DFT results

r²SCAN+D3(BJ) gives the Cl(S) defect (site 1 of 4) in TiMo3S4Se4 [P3m1] (site fraction 1/16) a density of states within about 0.4 eV of the Fermi level of 0.242 states/eV per atom.

HSE06 gives the Al2BPAs2(11-20) surface [P3m1] (film 7.5 angstroms in thickness) a calculated smallest direct gap of 1.432 eV.

HSE06 predicts that Sr3Rh2Zn [R-3c] has a density of states within about 0.4 eV of the Fermi level of 0.347 states/eV per atom.

r²SCAN predicts that the CuI2Br(001) surface [P21/m] (film 10.3 angstroms in thickness) has a surface energy of 0.2 J/m2.

r²SCAN+SOC gives the Sn(Ru) defect in Ti4RuAlN2 [P-6m2] (site fraction 1/4) (remark: doubtful: it includes the strain energy of another functional's geometry) a substitution energy of -0.1 eV.

SCAN predicts that PbZnTe2 [R3m] has a mean electron mass of 0.17 m_e.

mTASK gives Sr2AuGe3 [Fmmm] a density of states within about 0.4 eV of the Fermi level of 0.157 states/eV per atom.

HSE06 gives the Ga(In) defect (site 4 of 4) in In2SiO5 [P-1] (site fraction 1/8) (remark: doubtful: it includes the strain energy of another functional's geometry) a substitution energy of -0.6 eV.